Simulation summary

compound; system; theory; remark; energy to release F to an interstitial site 5.0 Å into amorphous InGaZnO4, Fermi level at the VBM of amorphous InGaZnO4 [eV]; energy to release F to an interstitial site 5.0 Å into amorphous InGaZnO4, Fermi level at mid-gap of amorphous InGaZnO4 [eV]
Sn_Ga-F complex near the a-HfO2/a-InGaZnO4 interface; 1.1 Å from interface 1 on the amorphous InGaZnO4 side; hybrid DFT (HSE06); "one site in one model; a lower state of another sort isn't counted; the passivant doesn't stay bonded at the defect; includes a wider rearrangement of the stack; not checked against measurements"; 3.61; 0.99